crystal & space group & system & theory & electronic density of states near the Fermi level (within about 0.4 eV) [states/eV per atom] \\
\hline
triclinic Pt4S3Se4Te & P1 & N_S defect (site 2 of 3), 1 of 6 replaced & rVV10 & 0.257 \\
hexagonal BaY3Ru & P63/mmc & - & DFT-r2SCAN & 0.946 \\
LuPt2Si2 & P4/nmm & Sc substituting for Lu, 1 in 8 & DFT-r2SCAN & 0.415 \\
β′-Mg9Si5 & - & Sb_Mg defect (11-fold site), 1 of 18 replaced & DFT-PBEsol & 0.202 \\